DFT results

| crystal | space group | functional | result |
|---|---|---|---|
| orthorhombic lanthanum phosphate | #62 | r2SCAN shifted to the HSE06 gap | onset of direct absorption at 1 per μm 6.91 eV; calculated onset above band gap 0.22 eV; onset of direct absorption at 10 per μm 7.16 eV; direct absorption at 589 nm 0.00 per μm; efficiency of an ideal solar cell 0.5 μm thick by direct absorption 0.0 % |
| monoclinic Ca3DyBi3 | #9 | r2SCAN+rVV10 | volume 31 Å³ per atom |
| trigonal CsPbSbBr6 | #149 | r2SCAN+rVV10 shifted to the HSE06 gap | refractive index at 589 nm (across c) 2.14; refractive index at 589 nm (along c) 2.12 |
| NiV2O6 | P-31m | r2SCAN+U | mean Bader charge (Ni) 1.46 e; mean Bader charge (V) 2.38 e; mean Bader charge (O) -1.03 e |
| hexagonal Zr5Sb3As | #193 | r2SCAN meta-GGA | quadrupole coupling size (As) 76.5 MHz; highest NQR line (As) 38.2 MHz |
| KBiMgBr6 | P312 | HSE06 hybrid DFT | calculated band gap 4.3 eV |
| U2Np3TaN6 | C2/m | r2SCAN meta-GGA | volume 14 Å³ per atom |
| monoclinic Pt2CrS6 | #12 | r2SCAN+rVV10 | resistivity times mean free path along worst axis 77.4 ×10⁻¹⁶ Ω m²; spin polarisation of current 37 % |
| tetragonal TmZnSn2 | #129 | r2SCAN meta-GGA | absorption of a small sphere in water (400 to 700 nm) 11 μm²/μm³; absorption of a small sphere in water (700 to 1350 nm) 6.0 μm²/μm³ |
| orthorhombic NbVMn2 | #51 | r2SCAN meta-GGA | interband ε2 (0.5 eV) 57; interband ε2 (0.75 eV) 38; interband ε2 (1 eV) 29; interband ε2 (1.25 eV) 22; interband ε2 (1.5 eV) 19; interband ε2 (2 eV) 19 |
| tetragonal K2TlTaTe4 | #82 | r2SCAN+rVV10 | distance to the next valence band 0.48 eV |
| KCdPuCl6 | P-31c | r2SCAN+rVV10 | sizes of spin moments (with spin-orbit coupling, Pu) 4.55 μB; net spin moment (with spin-orbit coupling) 4.86 μB per formula unit |